First-principles data

We ran optB88-vdW//rev-vdW-DF2 on the reaction CH3CH2I* → CH2CH2I* + H* on Ru(0001) precovered with 2.9 PF3 per nm² (1.02 nm² cell) (remark: the same calculation in rev-vdW-DF2 missed its lab check on clean surfaces' barriers; any barrier to entering the layer is left out) and found that its energy of the transition state relative to the gas-phase reactant is -0.55 eV.
When *HCHO → *CH2 + *O on Mo(110) predosed with iodine to 6.2 atoms nm⁻² (periodic surface cell of 1.12 square nanometres) is calculated with rev-vdW-DF2 (remark: this method missed its lab check on clean surfaces' barriers; any barrier to entering the layer is left out), the energy of the transition state relative to the gas-phase reactant is -1.04 eV.